Computed values

Compound & Symmetry & Method & Calculated VBM–CBM gap [eV] \\
\hline
CrN6H18I7 & C2/m & HSE & 2.35 \\
La2Pt6AlB & I4mm, no. 107 & r²SCAN & 0.00 \\